Simulation summary

When the transition state for N diffusion into Al-terminated Al3Ta(110) (3 N adatoms per cell (4.3 per nm²), the least tightly bound one between its lowest-energy adsorbed and absorbed (up to 2.15 Å deep) states, the rest staying on the surface) is calculated with rev-vdW-DF2, the largest displacement of a host atom (in the cell, from all its N atoms together) is 1.47 Å and the strain energy of the host lattice (in the cell, from all its N atoms together) is 2.84 eV.
We ran LAK on r2SCAN geometries on a Zn atom (with a share of the trapped electrons; neighbours O at 1.90, 2.05 and 2.19 Å; nearest metal Zn at 2.41 Å; 4.21 Å from the defect) at interstitial H (charge -1; as a hydroxyl; nearest metals Zn at 2.6 Å, Zn at 2.6 Å, Zn at 2.6 Å, Ga at 2.6 Å and Zn at 2.8 Å) in amorphous multicomponent oxide with In, Ga and Zn cations in a mole ratio of 1:3:6 (remark: such values missed their lab check; a learned potential made the glass; it may ionize in a larger cell; metals trap two of the electrons, and in HSE06 such forms are almost never as stable as charge +1; includes a lasting rearrangement of the glass) and found that its quadrupole coupling C_Q of ⁶⁷Zn is -26.0 MHz and its field-gradient asymmetry η is 0.72.
We ran LAK with a full core hole on r2SCAN geometries on an O atom (neighbours In at 2.11 Å (which has 6 O), In at 2.11 Å (5 O), In at 2.20 Å (6 O)) in a-InZnO (In:Zn = 2:1) (quenched structure 4, no defects, broadening of 1 eV, energy axis shifted so the ZnO peak matches experiment) (remark: not checked against measurements; a learned potential made the glass) and found that its peak cross-section of the O K-edge absorption (1st of 2 peaks) is 1.28 Mb and its peak cross-section of the O K-edge absorption (2nd of 2 peaks) is 0.58 Mb.
When Mn substitution for Ni at the (111) TB in MnP-type NiSi (solute coverage of one atom per 1.14 nm²) is calculated with r2SCAN (remark: not checked against measurements; the cut leaves faces that lie above the crystal's plain ones), the Rice-Wang change in the work of separation per solute atom (negative if embrittling) (solute at its most stable site on either fracture surface) is -0.02 eV, the change in the work of separation per area (solute at its most stable site on either fracture surface) is 0.00 J/m² and the free-surface segregation energy from a substitutional site in bulk NiSi (negative if bound) (solute at its most stable site on either fracture surface) is -0.35 eV.
We ran r2SCAN+rVV10 on the reaction Ti-O + NH3 → Ti-NH2 + H-O of one molecule with one Ti-O bond in amorphous SrTiO3 (at one 1.92 Å bond picked as typical, with the attacked Ti bonded to 5 O, and the leaving O to 3 Ti and 2 Sr at angles of 84°, 92°, 102° and 114° to the bond) (remark: not checked against measurements; a learned potential made the glass; other bonds change too; the search is unsure in glasses with a metal) and found that its energy of the molecule beside the bond before it reacts (relative to the free gas and the empty glass) is 0.88 eV.
We ran r2SCAN on r2SCAN+rVV10 geometries on the reaction Sn-O + NH3 → Sn-NH2 + H-O of one molecule with one Sn-O bond in a-SnO2 (lowest value found among bonds of this type) (remark: barely checked against measurements; a learned potential made the glass; probably about 0.2 eV too low, to judge by coupled cluster on molecules; the search is unsure in glasses with a metal; the attacked bond doesn't fully break) and found that its transition-state energy (relative to the free gas and the empty glass) is 0.34 eV.
When the complex formed by In-site Sn and a vacancy on the P sublattice (Sn_In–V_P) in InP (indium phosphide) (charge +1, spin 1/2, about Cs symmetry, nucleus: P with 4 In at 2.55 to 2.58 Å, 2.55 Å from the atom with the most spin, mean of 2 alike) is calculated with r2SCAN on HSE06 geometries (remark: this charge is never the stable one), the net spin on the atom (in its Voronoi cell) is 0.054 electrons.
When gaseous SeHEt (name: ethylhydridoselenium) is calculated with binary-encounter-Bethe (BEB) theory on G0W0 levels//ωB97X-D3(BJ) (remark: not checked against measurements), the total electron-impact ionization cross section at 10 eV is 0.300 Å², the total electron-impact ionization cross section at 12 eV is 0.881 Å², the total electron-impact ionization cross section at 15 eV is 2.21 Å², the total electron-impact ionization cross section at 20 eV is 4.79 Å², the total electron-impact ionization cross section at 30 eV is 8.27 Å² and the total electron-impact ionization cross section at 50 eV is 10.7 Å².
We ran r2SCAN on an In atom (bonded to 5 O; 3.29 Å from the defect) at interstitial H (charge +1; as a hydroxyl; nearest metals Zn at 2.2 Å, Zn at 2.4 Å, Zn at 2.4 Å, Zn at 2.5 Å and Zn at 3.2 Å) in amorphous In-Ga-Zn oxide (In:Ga:Zn = 2:1:3) (remark: such values missed their lab check, which had only other elements; a learned potential made the glass; includes a lasting rearrangement of the glass) and found that its quadrupole coupling C_Q of ¹¹⁵In is -259 MHz and its field-gradient asymmetry η is 0.85.
When amorphous gallium zinc oxide (Ga:Zn = 5:1 in atomic ratio) with interstitial oxygen (peroxide site (stable at charge 0), O(1) coordinated by Ga 1.89 Å, O(2) by Ga 1.93 Å and Ga 1.96 Å) is calculated with HISS (remark: a learned potential made the glass; not checked against measurements, and a related check on crystals missed; a single hole may be bound too weakly; one site in one model; a lower form of another sort isn't counted), the effective correlation energy U is -1.45 eV.
When vacancy-mediated migration of K in MoC (molybdenum carbide) (P-6m2) (on the Mo sublattice, in a pair with one Mo vacancy) is calculated with r2SCAN (remark: not checked against measurements; activation energies built on it missed their lab check), the migration barrier (in all three dimensions) is 4.53 eV and the top of the highest hop in which the guest moves (above the lowest guest-vacancy pair) is 4.53 eV.
We ran PBEsol on r2SCAN geometries on a struck Ga lattice atom in GaSb (gallium antimonide) (F-43m) (individual trajectory, 144-atom cell, T = 0 K, struck atom bound to 4 Sb atoms and given 6.31 eV of kinetic energy, directed about 3° from [-1-1-1] and 68° from the direction of a bonding partner, Sb atom 4.5 Å forward along the recoil axis at a lateral offset of 2.3 Å) (remark: not checked against measurements) and found that its potential energy over the perfect crystal's (at the trajectory's highest frame) is 4.43 eV.